Simulation summary

[PBEsol+DMFT] orthorhombic Fe2PdAl2B2 (space group Cmmm, orthorhombic): largest long-lived d-shell local moment in the paramagnetic state = 0.753 μB, largest instantaneous d-electron local moment = 1.807 μB, quasiparticle mass renormalisation = 2.239
[PBEsol+DMFT] cubic Fe3Ge (space group Pm-3m, cubic), cadmium substitutional on germanium, 1 in 8: largest long-lived d-shell local moment in the paramagnetic state = 1.606 μB, largest instantaneous d-electron local moment = 2.226 μB
[PBEsol+DMFT] TiMoVO6 (space group P42nm), (100) surface, 4.7 Å film: largest long-lived d-shell local moment in the paramagnetic state = 1.273 μB, largest instantaneous d-electron local moment = 1.872 μB, quasiparticle mass renormalisation = 3.386
[PBEsol+DMFT] tetragonal IrCo8(001) surface (space group I4/mmm, tetragonal), 3.5 Å film: largest long-lived d-shell local moment in the paramagnetic state = 1.371 μB, largest instantaneous d-electron local moment = 1.801 μB, quasiparticle mass renormalisation = 4.072
[PBEsol+DMFT] hexagonal Ti4CuGaN2 (space group P-6m2, hexagonal): largest long-lived d-shell local moment in the paramagnetic state = 0.116 μB, largest instantaneous d-electron local moment = 1.551 μB
[PBEsol+DMFT] tetragonal ScTiO (space group P4/nmm, tetragonal): largest long-lived d-shell local moment in the paramagnetic state = 0.219 μB, largest instantaneous d-electron local moment = 1.648 μB
[PBEsol+DMFT] full-Heusler Co2FeSi, ruthenium substitutional on cobalt, 1 in 16: largest long-lived d-shell local moment in the paramagnetic state = 2.497 μB, largest instantaneous d-electron local moment = 2.711 μB
[PBEsol+DMFT] hexagonal InGaO3 (space group P63/mmc), Ru substituting for Ga, 1 in 6: largest long-lived d-shell local moment in the paramagnetic state = 2.673 μB, largest instantaneous d-electron local moment = 2.818 μB
[PBEsol+DMFT] hexagonal YCo3Ga2 (space group P6/mmm, hexagonal), lanthanum substitutional on yttrium (6-fold site), 1 in 6: largest long-lived d-shell local moment in the paramagnetic state = 0.763 μB, largest instantaneous d-electron local moment = 1.579 μB
[PBEsol+DMFT] tetragonal RuNbO4 (space group P-42_1m, tetragonal): largest long-lived d-shell local moment in the paramagnetic state = 0.539 μB, largest instantaneous d-electron local moment = 1.459 μB, quasiparticle mass renormalisation = 2.126
[PBEsol+DMFT] rhombohedral MgNiO3 (space group R-3, rhombohedral): largest long-lived d-shell local moment in the paramagnetic state = 0.000 μB, largest instantaneous d-electron local moment = 1.181 μB
[PBEsol+DMFT] Na2BaFeV2O8 (space group P-3m1): largest long-lived d-shell local moment in the paramagnetic state = 3.757 μB, largest instantaneous d-electron local moment = 3.800 μB
[PBEsol+DMFT] tetragonal Ni5Cu4 (space group I4/mmm, tetragonal): largest long-lived d-shell local moment in the paramagnetic state = 0.277 μB, largest instantaneous d-electron local moment = 1.010 μB, quasiparticle mass renormalisation = 2.057
[PBEsol+DMFT] tetragonal Ti2CrIr (space group P4/mmm, tetragonal): largest long-lived d-shell local moment in the paramagnetic state = 0.641 μB, largest instantaneous d-electron local moment = 2.094 μB
[PBEsol+DMFT] orthorhombic MnCr2TaO8(100) surface (space group Cmmm, orthorhombic), 9.5 Å film (remark: not the ground state): largest long-lived d-shell local moment in the paramagnetic state = 3.889 μB, largest instantaneous d-electron local moment = 3.971 μB
[PBEsol+DMFT] SrNiO3 (space group P63mc), (10-10) surface, 4.6 Å film: largest long-lived d-shell local moment in the paramagnetic state = 0.000 μB, largest instantaneous d-electron local moment = 1.176 μB